Calculated properties

| Crystal | Case | Theory | Remark | Number of film-to-electrode Ti–Ti contacts, normalised by interface area [per nm²] | Closest-contact distance d_min from film-side Ti to electrode-side Ti [Å] | d_avg for Ti_film–Ti_electrode contacts [Å] | Areal number density of film Ba to electrode Ti contacts [per nm²] | Minimum distance between Ba in the film and Ti in the electrode [Å] | Average length of interfacial contacts between Ba atoms of the film and Ti atoms of the electrode [Å] |
|---|---|---|---|---|---|---|---|---|---|
| short-circuited capacitor of tetragonal P4mm BaTiO3(001) with TiN(001) electrodes | 16 cation planes thick, ending in TiO2 below and BaO above, rock-salt TiN strained to fit the film, abrupt single-domain model, polarized away from the top interface, at the interface that the polarization points toward | r2SCAN+rVV10 | not checked against measurements; the electrode is strained by up to 6.1% | 25.4 | 2.82 | 2.85 | 12.7 | 4.45 | 4.45 |